First-principles data

At the DFT (r2SCAN) level, a Ga atom (bonded to 4 O; 3.47 Å from the defect) at interstitial H (charge +1; as a hydroxyl; nearest metals In at 2.7 Å, In at 2.7 Å, In at 2.9 Å, Ga at 2.9 Å and In at 3.0 Å) in amorphous In-Ga oxide (In:Ga = 1:1) (remark: such values missed their lab check; a learned potential made the glass) shows a quadrupole coupling C_Q of ⁷¹Ga of -14.1 MHz and a field-gradient asymmetry η of 0.30.
At the DFT (r2SCAN) level, a Ga atom (bonded to 4 O; 3.55 Å from the defect) at an O vacancy holding two H (charge +2; as one H on metal and a hydroxyl; the missing O was bonded to 2 In and 2 Zn; nearest metals In at 2.0 Å, In at 2.2 Å, Zn at 2.2 Å, Zn at 2.3 Å and Ga at 3.4 Å) in low-density a-InGaZnO4 model with ρ = 5.24 g·cm⁻³ (remark: such values missed their lab check; a learned potential made the glass) shows a quadrupole coupling C_Q of ⁷¹Ga of -23.6 MHz and a field-gradient asymmetry η of 0.88.
According to DFT (r2SCAN), a Ga atom (bonded to 4 O; 3.65 Å from the defect) at an O vacancy holding one H (charge +1; as H on metal; the missing O was bonded to 1 In and 2 Ga; nearest metals Ga at 1.7 Å, Ga at 1.9 Å, In at 2.2 Å, Ga at 3.4 Å and In at 3.4 Å) in amorphous In-Ga-Zn oxide (In:Ga:Zn = 1:4:1) (remark: such values missed their lab check; a learned potential made the glass) has a quadrupole coupling C_Q of ⁷¹Ga of 13.1 MHz and a field-gradient asymmetry η of 0.75.
At the HSE06 on r²SCAN geometries level, a Ga atom (bonded to 4 O; 3.65 Å from the defect) at interstitial H (charge +1; as a hydroxyl; nearest metals Ga at 2.4 Å, Ga at 2.5 Å, Ga at 3.0 Å, Ga at 3.3 Å and Ga at 3.4 Å) in amorphous form of Ga2O3 (remark: such values missed their lab check; a learned potential made the glass) shows a quadrupole coupling C_Q of ⁷¹Ga of 21.5 MHz.
At the DFT (r2SCAN) level, a Ga atom (bonded to 4 O; 3.88 Å from the defect) at an O vacancy holding two H (charge 0; as two H on metals; the missing O was bonded to 3 In; nearest metals In at 2.1 Å, In at 2.1 Å, In at 2.1 Å, Ga at 3.2 Å and Zn at 3.7 Å) in amorphous 1:2:1 indium-gallium-zinc oxide (remark: such values missed their lab check; a learned potential made the glass) shows a quadrupole coupling C_Q of ⁷¹Ga of 15.7 MHz and a field-gradient asymmetry η of 0.85.
At the HSE06 on r²SCAN geometries level, a Ga atom (bonded to 5 O; to 4 O without the defect; 2.60 Å from the defect) at interstitial H (charge -1; as a hydroxyl; nearest metals Ga at 2.6 Å, Ga at 2.6 Å, Ga at 2.7 Å, Ga at 2.8 Å and Ga at 2.8 Å) in amorphous indium-gallium oxide (1:5 In:Ga) (remark: such values missed their lab check; a learned potential made the glass; metals trap two of the electrons, and in HSE06 such forms are almost never as stable as charge +1; includes a lasting rearrangement of the glass) shows a quadrupole coupling C_Q of ⁷¹Ga of -12.8 MHz.
At the HSE06 on r²SCAN geometries level, a Ga atom (bonded to 4 O; 3.65 Å from the defect) at an O vacancy (charge 0; the missing O was bonded to 2 Ga and 1 Zn; nearest metals Ga at 1.5 Å, Ga at 1.7 Å, Zn at 2.2 Å, Ga at 3.2 Å and Ga at 3.3 Å) in amorphous Ga-Zn oxide (Ga:Zn = 2:1) (remark: such values missed their lab check; a learned potential made the glass) shows a quadrupole coupling C_Q of ⁷¹Ga of 17.6 MHz.
According to r²SCAN with semicore states, a Ga atom (bonded to 4 O at 1.81 to 1.89 Å) (the highest in coupling of 3 such) in amorphous In-Ga oxide (In:Ga = 1:2) (defect-free, quenched sample 2) (remark: such values missed their lab check; a learned potential made the glass; the sign means little, as η is near 1) has a quadrupole coupling C_Q of ⁷¹Ga of -11.1 MHz.